DFT results

Compound	Space group	Functional	Remark	Result	measured
Li2HgSiSe4	I-42m	vdW-DF2	-	Debye temperature (elastic) 202.6 K	-
TaCo2B4	Immm	hybrid DFT (HSE06)	-	Debye temperature (elastic) 786.5 K	-
beta-cobalt	-	DFT (PBEsol)	-	Debye temperature (elastic) 544.3 K	Debye temperature = 410 K (cubic)
AlCoCr	I4mm	DFT (r2SCAN)	-	Debye temperature (elastic) 625.0 K	-
titanium orthosilicate	Cmmm	hybrid DFT (HSE06)	-	Debye temperature (elastic) 987.8 K	-
strontium orthosilicate	I4/mmm	vdW-DF-C09	-	Debye temperature (elastic) 586.0 K	-
NSiTi2	R-3m	DFT (PBEsol)	-	Debye temperature (elastic) 485.9 K	-
Ag3AuTi3	Amm2	MACE-MPA-0 (machine-learned potential)	-	Debye temperature (elastic) 261.1 K	-
CdMg4SeTe4	Imm2	DFT (PBEsol)	-	Debye temperature (elastic) 182.7 K; direction-averaged hole mass mh (harmonic mean) 0.392 m₀	-
Ga2Al4P3As3	Pm	MACE-MPA-0+D3(BJ) (machine-learned potential)	-	Debye temperature (elastic) 391.0 K	-
In2Sr	P6/mmm	DFT (r2SCAN)	doubtful: it relaxed to a cell whose proportions differ from the given one's by over 8%	Debye temperature (elastic) 183.1 K	-
AgAl2Cu2Pt3	Pmmm	hybrid DFT (HSE06)	-	Debye temperature (elastic) 334.9 K	-
HfNi4ScSi2	Amm2	DFT (PBEsol)	-	Debye temperature (elastic) 460.7 K	-
Cu3Ir2Ni	Pmmm	DFT (r2SCAN)	-	Debye temperature (elastic) 344.7 K	-
ZrW2C2	Immm	DFT (PBEsol)	-	Debye temperature (elastic) 444.4 K	-
Ga5InP6	Pmm2	PET-OMat-S (machine-learned potential)	-	Debye temperature (elastic) 386.9 K	-